First-principles data

According to r2SCAN, Al5B2P2As5 (space group R3m) (+2% biaxial strain in the (0001) plane) has a strain perpendicular to the (0001) plane of -0.853 %.